{"compound": "adsorbate-free Ni (111) facet", "system": "Mo atom (in ClMoO2; bonded to 2 O and Cl, and to Ni of the surface) of reacted MoO2Cl2 (split into ClMoO2 (on Ni) and Cl (on Ni)), coverage 1.20 per nm²", "method": "r2SCAN+rVV10", "remark": "other products may be lower", "min. Mo-O bond distance [angstrom]": 1.75, "length of the longest molybdenum–oxygen bond [angstrom]": 1.80, "bond distance R(Mo–Cl) [angstrom]": 2.27, "r(Mo_ads–Ni_surf) [angstrom]": 2.24, "height along the surface normal, measured from the adsorbate-free slab's topmost heavy atom [angstrom]": 2.0}
{"compound": "adsorbate-free In₂O₃(111) in the bixbyite structure", "system": "Mo atom (bonded to 2 O and 2 Cl, and to O of the surface) of intact adsorbed MoO2Cl2, coverage 0.56 per nm²", "method": "r2SCAN+rVV10", "remark": "at best metastable, as a reacted form is lower", "min. Mo-O bond distance [angstrom]": 1.67, "length of the longest molybdenum–oxygen bond [angstrom]": 1.74, "min. Mo-Cl bond distance [angstrom]": 2.29, "length of the longest molybdenum–chlorine bond [angstrom]": 2.54, "r(Mo_ads–O_surf) [angstrom]": 1.99, "height along the surface normal, measured from the adsorbate-free slab's topmost heavy atom [angstrom]": 1.6}